First-principles data

- rhombohedral LaAlO3 (space group R-3c), Hf on Al's site next to Hf on Al's site: DFT-HSE06 (remark: the host may rearrange around Hf_Al–Hf_Al(-1); shallow levels aren't counted) minimum stable defect charge q -1 e